DFT results

Formula	System	Theory	Remark	Result
Si(nPr)(OMe)3 adsorbed on α-cristobalite SiO2(101) with 4.9 single silanols per nm²	coverage 0.61 per nm², intact	r²SCAN+rVV10	-	shortest hydrogen bond (O-H···O, from the surface's H to the acceptor) 1.77 Å; largest change in C-O bond length on adsorption 0.023 Å; largest change in Si-O bond length on adsorption 0.015 Å
1,3-dimethylimidazol-2-ylidene adsorbed on β-Si3N4(0001) with 6.0 NH2 and 6.0 NH per nm²	coverage 0.67 per nm², intact	r²SCAN+rVV10	-	shortest hydrogen bond (N-H···N, from the surface's H to the acceptor) 2.32 Å
acetic acid adsorbed on Si0.5Ge0.5(100), with OH on each dimer's Si and H on its Ge, on alternate sides of the row	coverage 0.82 per nm², intact	r²SCAN+rVV10	one random arrangement of the alloy; at best metastable, as a reacted form is lower in r2SCAN+rVV10	shortest hydrogen bond (O-H···O, from the adsorbate's H to the acceptor) 1.76 Å; largest change in C-O bond length on adsorption -0.034 Å; largest change in O-H bond length on adsorption 0.022 Å; largest change in C-H bond length on adsorption 0.009 Å
hydroxylated α-Al2O3(0001) (15.3 bridging OH per nm²) with adsorbed Si(NCO)4	coverage 0.73 per nm², intact	r²SCAN+rVV10	-	shortest hydrogen bond (O-H···O, from the surface's H to the acceptor) 2.15 Å
HF on fluorinated rutile TiO2(110) (5.2 terminal F and 5.2 bridging F per nm²)	coverage 0.87 per nm², intact	r²SCAN+rVV10	the surface is metastable, as it has a lower form	shortest hydrogen bond (F-H···F, from the adsorbate's H to the acceptor) 1.80 Å; largest change in F-H bond length on adsorption 0.010 Å
SiMe3(NMe2) adsorbed on θ-TaN(0001), with a full layer of NH in the places of the next N	coverage 1.12 per nm², intact	r²SCAN+rVV10	an idealized termination	shortest hydrogen bond (N-H···N, from the surface's H to the acceptor) 2.23 Å
EtOH adsorbed on hydroxylated wurtzite ZnO(10-10), with 3.0 terminal OH, 3.0 bridging OH and 3.0 H2O per nm²	coverage 0.75 per nm², intact	r²SCAN+rVV10	-	shortest hydrogen bond (O-H···O, from the adsorbate's H to the acceptor) 1.59 Å; largest change in O-H bond length on adsorption 0.050 Å
CHF3 on the 2×1 Si(100) surface, each dimer half OH- and half H-terminated, with the OH ends all on one side of the row	coverage 0.85 per nm², intact	r²SCAN+rVV10	-	shortest hydrogen bond (O-H···F, from the surface's H to the acceptor) 2.06 Å; largest change in C-F bond length on adsorption 0.014 Å; largest change in C-H bond length on adsorption -0.005 Å
aniline adsorbed on GaN(0001), with OH on three in four of the top Ga atoms and H2O on the rest	coverage 0.95 per nm², intact	r²SCAN+rVV10	the slab has an unscreened polarization field; the surface is metastable, as it has a lower form; at best metastable, as a reacted form is lower in r2SCAN+rVV10	shortest hydrogen bond (O-H···N, from the surface's H to the acceptor) 1.82 Å; largest change in C-N bond length on adsorption 0.012 Å
trimethyl(pyrrolidino)silane adsorbed on amorphous Si2N2O with 1.7 NH2, 3.4 OH and 3.4 NH per nm²	coverage 0.85 per nm², intact	r²SCAN+rVV10	one small patch, and a learned potential made the glass; the surface is metastable, as it has a lower form	shortest hydrogen bond (N-H···N, from the surface's H to the acceptor) 1.98 Å; largest change in Si-N bond length on adsorption 0.023 Å; largest change in C-C bond length on adsorption 0.015 Å
Ta(NMe2)5 adsorbed on hydroxylated monoclinic HfO2(-111), with 2.3 terminal OH, 2.3 bridging OH and 2.3 H2O per nm²	coverage 0.76 per nm², intact	r²SCAN+rVV10	-	shortest hydrogen bond (O-H···N, from the surface's H to the acceptor) 1.73 Å; largest change in Ta-N bond length on adsorption 0.094 Å; largest change in C-N bond length on adsorption 0.012 Å; largest change in C-H bond length on adsorption -0.012 Å
CoCp(CO)2 adsorbed on TiN(111), with a full layer of O in the places of the next N, and H on one O in three	coverage 1.08 per nm², intact	r²SCAN+rVV10	an idealized termination	shortest hydrogen bond (O-H···O, from the surface's H to the acceptor) 2.23 Å; largest change in Co-C bond length on adsorption 0.054 Å; largest change in C-C bond length on adsorption 0.024 Å
OH adsorbed on 4H-SiC(0001), with one OH on each top Si atom	coverage 1.02 per nm², intact	r²SCAN+rVV10	a self-trapped state could be lower; the gap nearly closes, so it's sensitive to the cell and method; an idealized termination; at best metastable, as a reacted form is lower in r2SCAN+rVV10	shortest hydrogen bond (O-H···O, from the surface's H to the acceptor) 1.37 Å; largest change in O-H bond length on adsorption -0.015 Å
EtCOOH adsorbed on bare α-MoO3(010)	coverage 0.77 per nm², intact	r²SCAN+rVV10	-	shortest hydrogen bond (O-H···O, from the adsorbate's H to the acceptor) 1.89 Å; largest change in C-O bond length on adsorption -0.019 Å; largest change in C-C bond length on adsorption 0.016 Å
HNMe2 adsorbed on AlN(0001), with NH2 on three in four of the top Al atoms and NH3 on the rest	coverage 1.00 per nm², intact	r²SCAN+rVV10	the slab has an unscreened polarization field	shortest hydrogen bond (N-H···N, from the surface's H to the acceptor) 2.27 Å
H2S adsorbed on GaAs(110), with one OH on each top Ga and one H on each top As	coverage 0.74 per nm², intact	r²SCAN+rVV10	the surface is metastable, as it has a lower form; at best metastable, as a reacted form is lower in r2SCAN+rVV10	shortest hydrogen bond (S-H···O, from the adsorbate's H to the acceptor) 1.86 Å; largest change in S-H bond length on adsorption 0.028 Å